## ordered Rb0.5K0.5C (space group Pnma), (0 1 0)-oriented surface, 5.7 Å slab
LDA results
electron affinity: 1.06 eV

## ordered Cd0.5Zn0.5S0.375Se0.625 (space group P3m1)
HSE results
formation energy: -0.81 eV per atom

## ordered Hg0.5Zn0.5Te (space group P1), neutral point defect V_Te (site 5 of 6), 24-site supercell
HSE results
mean outward shift of the defect site's first shell of neighbours: -0.293 Å
largest shift of a host atom: 2.713 Å

## W4Ni3 (space group Cm), (010) surface, 4.0 Å film
SOGGA results
remark: doubtful: it includes the strain energy of another functional's geometry
surface energy: 3.08 J/m²

## Sc3AsS2 (space group P-3m1), (10-10) surface, 9.6 Å film
r²SCAN results
density of states within about 0.2 eV of the Fermi level: 0.499 states/eV per atom

## Hg14BiSe9Te6 (space group Cm)
HSE results
computed widest gap near the Fermi level: 0.289 eV
computed gap between filled and empty levels: 0.000 eV

## Cu12GaGe3 (space group Fmm2)
PET-OMAD-S (machine-learned potential) results
formation energy: -0.06 eV per atom

## Zn4P6N12O (space group I-43m)
DD-r2SCANH results
computed widest gap near the Fermi level: 5.530 eV
computed gap between filled and empty levels: 5.530 eV

## ordered Mg1.5Zn1.5Ga (space group Cmcm)
PET-OMAD-S (machine-learned potential) results
remark: without LO-TO splitting
highest zone-center phonon frequency: 222 cm⁻¹

## LiH4PCO3 (space group P21/c)
MACE-MPA-0+D3(BJ) (machine-learned potential) results
formation energy: -1.42 eV per atom

## VCo7 (space group Fm-3m), Ta substituting for V, 1 in 4
r²SCAN results
remark: doubtful
lattice constant a: 7.081 Å
mean distance from the doped site to its 12 nearest neighbours: 2.551 Å
change in volume per atom: 0.811 %

## Sn2NiF6 (space group P-3), atomically thin sheet, 1 layer thick
LDA+U results
mean electron effective mass: 2.00 electron masses

## Cr3Si4 (space group I4/mmm)
PET-OMat-S (machine-learned potential) results
remark: without LO-TO splitting
highest zone-center phonon frequency: 464 cm⁻¹

## FeAsTe (space group P21/c)
HSE results
computed smallest direct gap: 1.655 eV

## BaZn2Si2 (space group I4/mmm), neutral Ba vacancy, 25-atom cell, from the pure elements
SevenNet-l3i5 (machine-learned potential) results
formation energy: 2.33 eV

## ordered LaIn0.25Ga0.75 (space group R-3m), (11-20)-oriented surface, 13.3 Å slab
HSE results
remark: doubtful: the cell's symmetry or starting geometry may have kept it from a lower structure
work function: 3.10 eV

## Ba2SrInO (space group P4/mmm)
r2SCAN+SOC results
density of states within about 0.4 eV of the Fermi level: 0.616 states/eV per atom

## Sc3MgO (space group Pm-3m)
r²SCAN results
volume: 18.0 Å³ per atom

## KTcO3 (space group P2_1/m), (0 0 1)-oriented surface, 19.6 Å slab
HISS results
electron affinity: 2.06 eV

## KNaPdSe2 (space group Cmc21), (110) surface, 14.3 Å film
r²SCAN results
remark: doubtful: it includes the strain energy of another functional's geometry
surface energy: 0.87 J/m²

## WInO4 (space group P2_1/c)
PET-OMAD-S (machine-learned potential) results
bulk modulus: 178 GPa

## Ti2Pd3Te8Se2 (space group P3m1), point defect Nb_Ti (next to 3 Se and 3 Te), on 1 of 6 sublattice sites
v2-sregTM results
density of states within about 0.4 eV of the Fermi level: 0.595 states/eV per atom

## HfGe2BiO8, film, in (100) orientation,, ca. 10 Å thick
HSE results
density of states within about 0.2 eV of the Fermi level: 0.159 states/eV per atom

## SrMgIn3 (space group I-4m2), (100) surface, 7.0 Å film
r²SCAN results
remark: doubtful
density of states within about 0.2 eV of the Fermi level: 0.671 states/eV per atom

## ordered Sn0.25Si0.25Ge0.5 (space group P-3m1), (10-10)-oriented surface, d_slab = 7.1 Å, hydrogen termination
r²SCAN results
ionization potential: 4.61 eV

## MoPO4 (space group Cmcm), V substituting for Mo, 1 in 8
N12 results
remark: not the ground state; doubtful: the moment doesn't fit the electron count, so bands are partly filled on this k-mesh
net spin moment of the cell: 18.37 μB
largest spin moment on one atom: 2.473 μB

## Ga7AlP8 (space group R3m), neutral Ga vacancy (site 4 of 7), 48-atom cell, from the pure elements
LDA results
remark: doubtful: it includes the strain energy of another functional's geometry
formation energy: 4.43 eV

## Sr2FeO3Br (space group P4/nmm), sheet, 1 layer
LDA results
net magnetic moment: 0.62 μB per atom

## HfSnS4 (space group Pmc2_1), atomically thin sheet, 1 layer thick
HSE06+D3 results
ionization potential: 7.26 eV

## InGaAl3Sb5 (space group P1), Hg substituting for Al (site 3 of 3), 1 in 9
r²SCAN results
lattice constant a: 4.418 Å
lattice constant b: 6.263 Å
lattice constant c: 11.72 Å
mean distance from the doped site to its 4 nearest neighbours: 2.780 Å
change in volume per atom: 0.681 %

## V2SeS (space group Pmc21)
MS-B86bl results
density of states within about 0.4 eV of the Fermi level: 0.771 states/eV per atom

## Sn2Ge3 (space group Cm), neutral O interstitial, 30-atom cell, Sn-rich
GGA-PBEsol results
formation energy: -1.78 eV